Calculated properties

When orthorhombic AuSbTe (space group #62) is calculated with r2SCAN, the total magnetic moment per atom is 0.00 μB/atom. We ran HSE06 on rhombohedral MgNi7O16Ti4 (space group #166) (remark: the magnetic order is undecided) and found that its total magnetic moment per atom is 0.50 μB/atom. When orthorhombic AuTa4TeW2 (space group #63) is calculated with r2SCAN, the heat of formation is -0.10 eV atom⁻¹. We ran r2SCAN on orthorhombic CSi (space group #55) and found that its total magnetic moment per atom is 0.00 μB/atom.